Simulation summary

- formation of Hhfac* and OOH* from hfac* and H2O2* on Rh(111), Hhfac: hexafluoroacetylacetone (enol), hfac: hexafluoroacetylacetonate: harmonic transition-state theory on optB88-vdW//rev-vdW-DF2 (remark: the same calculation in rev-vdW-DF2 missed its lab check on barriers; a lower minimum lies just before the saddle) log10 of the forward rate constant in s⁻¹ (200 °C, per site at unit coverages) 10.7, log10 of the forward rate constant in s⁻¹ (300 °C, per site at unit coverages) 10.8, log10 of the forward rate constant in s⁻¹ (400 °C, per site at unit coverages) 10.9
- elementary step SiI3* + * → SiI2* + I* on Mo(110): harmonic transition-state theory on optB88-vdW//rev-vdW-DF2 (remark: the same calculation in rev-vdW-DF2 missed its lab check on barriers; a reactant or product has no intact minimum; further bonds break past the saddle) log10 of the forward rate constant in s⁻¹ (200 °C) 12.2, log10 of the forward rate constant in s⁻¹ (300 °C) 12.3, log10 of the forward rate constant in s⁻¹ (400 °C) 12.3
- reaction Al(acac)(CH3)2* → Al(acac)(CH3)* + CH3* on Co(0001), acac: acetylacetonate: harmonic transition-state theory on rev-vdW-DF2 (remark: this method missed its lab check on barriers; no saddle, as the path falls straight to the products) log10 of the forward rate constant in s⁻¹ (200 °C) 13.0, log10 of the forward rate constant in s⁻¹ (300 °C) 13.1, log10 of the forward rate constant in s⁻¹ (400 °C) 13.1, log10 of the backward rate constant in s⁻¹ (300 °C, per site at unit coverages) 7.4, log10 of the reaction probability per collision from the gas (300 °C) 0.0
- elementary step CH2CHCHC* + * → CHCHCHC* + H* on Ir(111): harmonic transition-state theory on RPBE//rev-vdW-DF2 log10 of the forward rate constant in s⁻¹ (200 °C) 7.8, log10 of the forward rate constant in s⁻¹ (300 °C) 8.7, log10 of the forward rate constant in s⁻¹ (400 °C) 9.3, log10 of the backward rate constant in s⁻¹ (300 °C, per site at unit coverages) 8.1
- the reaction Ru(C6H6)(tmm)* → Ru(CH2C(CH)CH2)(C6H6)* + H* on Ru(0001) precovered with 12.6 O per nm², 1.59 nm² cell, tmm: trimethylenemethane: harmonic transition-state theory on optB88-vdW//rev-vdW-DF2 (remark: the same calculation in rev-vdW-DF2 missed its lab check on clean surfaces' barriers; includes a transfer of charge that depends on the cell, and is probably overstated; the barrier may be too low, as DFT didn't follow the whole path) log10 of the forward rate constant in s⁻¹ (200 °C) -0.1, log10 of the forward rate constant in s⁻¹ (300 °C) 2.0, log10 of the forward rate constant in s⁻¹ (400 °C) 3.5
- cleavage of hydrogen from surface-bound CH3CH(CH3)NH, with CH3CH(CH3)N and H both staying adsorbed, on CoSi2(111) terminated by silicon: harmonic transition-state theory on rev-vdW-DF2 (remark: this method missed its lab check on barriers) log10 of the forward rate constant in s⁻¹ (200 °C) -0.6, log10 of the forward rate constant in s⁻¹ (300 °C) 1.9, log10 of the forward rate constant in s⁻¹ (400 °C) 3.6, log10 of the backward rate constant in s⁻¹ (300 °C, per site at unit coverages) 6.8
- dissociation of adsorbed NH3 into adsorbed NH2 and H on the Al/Ir-terminated IrAl(110) surface: harmonic transition-state theory on RPBE//rev-vdW-DF2 log10 of the forward rate constant in s⁻¹ (200 °C) 3.0, log10 of the forward rate constant in s⁻¹ (300 °C) 4.7, log10 of the forward rate constant in s⁻¹ (400 °C) 5.8, log10 of the backward rate constant in s⁻¹ (300 °C, per site at unit coverages) 3.7, log10 of the reaction probability per collision from the gas (300 °C) -7.3
- the reaction WBr* → W* + Br* on W(110): harmonic transition-state theory on optB88-vdW//rev-vdW-DF2 (remark: the same calculation in rev-vdW-DF2 missed its lab check on barriers) log10 of the forward rate constant in s⁻¹ (200 °C) 9.7, log10 of the forward rate constant in s⁻¹ (300 °C) 10.2, log10 of the forward rate constant in s⁻¹ (400 °C) 10.5, log10 of the backward rate constant in s⁻¹ (300 °C, per site at unit coverages) 9.3